{"formula": "Co3Cu", "sg": "P4/mmm, #123", "case": "(110)-oriented surface, 3.5 Å thick film", "xc": "HSE06 hybrid DFT", "remark": "doubtful", "work function [eV]": 4.01}
{"formula": "Ca2WO5", "sg": "C2, #5", "xc": "HSE06 hybrid DFT", "shortest distance between two atoms [Å]": 1.776}
{"formula": "La2RhPdGe4", "sg": "Pm, #6", "case": "neutral lanthanum vacancy (next to 10 Ge, 4 Pd and 1 Rh), 32-atom cell, μ_i = μ_i(pure element)", "xc": "DFT (PBEsol)", "defect formation energy [eV]": 4.73}
{"formula": "Ge3SiC4", "sg": "P-6m2", "case": "neutral Si vacancy, 32-atom cell", "xc": "DFT-LDA", "calculated widest gap near the Fermi level [eV]": 0.471, "calculated gap between filled and empty levels [eV]": 0.000}
{"formula": "Na2SnF6", "sg": "P-31m, #162", "case": "neutral fluorine vacancy, 27-atom supercell", "xc": "HSE06 hybrid DFT", "calculated widest gap near the Fermi level [eV]": 4.005, "calculated gap between filled and empty levels [eV]": 1.907, "net spin moment of the cell [μB]": 1, "largest spin moment on one atom [μB]": 0.160}
{"formula": "UO2F2", "sg": "R-3m, #166", "case": "nanosheet, 1 ML", "xc": "TASK", "electron affinity [eV]": 6.28}
{"formula": "Nb2CoAl3", "sg": "P6_3/mmc, #194", "case": "(10-10)-oriented surface, 13.3 Å thick film", "xc": "WC", "density of states within about 0.2 eV of the Fermi level [states/eV per atom]": 0.644}
{"formula": "Ag12CuIn3", "sg": "P4/mmm, #123", "case": "neutral silver vacancy (site 2 of 5), 32-atom supercell", "xc": "r2SCAN meta-GGA", "density of states within about 0.4 eV of the Fermi level [states/eV per atom]": 0.306}